First-principles data

[DFT-PBEsol] Mg2SiGeO6 in No. 12: bulk modulus = 192 GPa
[DFT-PBEsol] TaNbMo4 in P-3m1: bulk modulus = 252 GPa
[DFT-PBEsol] In2Al4AsSb5 in No. 156: bulk modulus = 51 GPa
[DFT-PBEsol] SrSn2Br5Cl in Cm: bulk modulus = 18 GPa
[DFT-PBEsol] NaLiMgS2 in No. 156: bulk modulus = 38 GPa
[DFT-PBEsol] CrWPt8Pd2 in No. 69: bulk modulus = 269 GPa
[DFT-PBEsol] SrIrSn in No. 129: bulk modulus = 60 GPa
[SevenNet-l3i5 (machine-learned potential)] NbMo5 in No. 65: bulk modulus = 249 GPa
[DFT-PBEsol] Ti3GaN in No. 127: bulk modulus = 178 GPa
[DFT-PBEsol] Ba4MgZn3Ge4 in No. 121: bulk modulus = 36 GPa
[DFT-PBEsol] TaRu3B in No. 221: bulk modulus = 299 GPa
[MACE-MPA-0 (machine-learned potential)] Nb2AlSb3 in P-4m2: bulk modulus = 147 GPa
[PET-OMAD-S (machine-learned potential)] Ba2SrSeO6 in No. 225: bulk modulus = 113 GPa
[GFN1-xTB (tight binding)] Sn5Ge4Si in No. 44: bulk modulus = 65 GPa
[PET-OMAD-S (machine-learned potential)] Ti2TaPd3Ge3 in Amm2: bulk modulus = 168 GPa
[DFT-r2SCAN] InAlPSb in P21/m: bulk modulus = 62 GPa
[SevenNet-0 (machine-learned potential)] PdAg2Sn4 in No. 166: bulk modulus = 61 GPa
[SevenNet-l3i5 (machine-learned potential)] Rb3Br2Cl in No. 63: bulk modulus = 12 GPa
[PET-OMAD-S (machine-learned potential)] Ti4CN3 in Pmmm: bulk modulus = 278 GPa
[MACE-MPA-0 (machine-learned potential)] KSeO4 in No. 2: bulk modulus = 17 GPa
[DFT-PBEsol] In5N2As2Sb in R3m: bulk modulus = 64 GPa
[PET-MAD-S 1.6 (machine-learned potential)] Ga5P4Sb in Imm2: bulk modulus = 71 GPa
[DFT-HSE06] Al4P3As in Pmm2: bulk modulus = 87 GPa
[DFT-PBEsol] YInN2 in No. 141: bulk modulus = 169 GPa
[SevenNet-l3i5 (machine-learned potential)] Na2MoO2S2 in C2/c: bulk modulus = 20 GPa
[DFT-r2SCAN] LaSc2In in P4/mmm: bulk modulus = 45 GPa
[AM05] TlInBi2S4 in No. 166, (1+1) SL: bulk modulus = 46 GPa
[DFT-PBEsol] FeZn3Te4 in No. 111: bulk modulus = 50 GPa
[MACE-MPA-0 (machine-learned potential)] InGaBi2O8 in No. 2: bulk modulus = 121 GPa
[DFT-r2SCAN] Sc7Ti in No. 187: bulk modulus = 60 GPa
[PET-MAD-S 1.6 (machine-learned potential)] Cu2Zn3 in No. 166: bulk modulus = 111 GPa
[MACE-MPA-0 (machine-learned potential)] Al3BN3Sb in No. 156 (remark: doubtful: the cell is unstable against strain in DFT): bulk modulus = 124 GPa